DFT results

With PBEsol, we obtain for the point defect As(S) (site 2 of 3) in Mg6S5Se (space group C2/m) (1 in 20) (remark: doubtful: the moment doesn't fit the electron count, so bands are partly filled on this k-mesh) a total spin moment per cell of 0.778 μ_B and a largest atomic spin magnetic moment of 0.270 μ_B.

Calculations on a (11-20)-oriented YAgAl4Ge2 surface (space group R-3m) (4.2 Å film) with HSE06 yield a computed VBM–CBM gap of 0.00 eV.

With PBEsol, we obtain for the neutral point defect V(Cu) (site 2 of 3) in Cu4Te2S (space group P2_1/m) (28-atom cell, from the pure elements) a defect formation enthalpy ΔHf of 0.49 eV.

Calculations on a (10-10)-oriented Ti3IrCo2 surface (space group P-3m1) (7.3 Å film) with BEEF-vdW (remark: doubtful) yield a work function φ of 4.18 eV.